Computed values

Q: What does DFT-LDA give for AgHgGa2O4 (P-6m2)?
A: The electronic density of states near the Fermi level (within about 0.4 eV) is 0.269 states/eV per atom.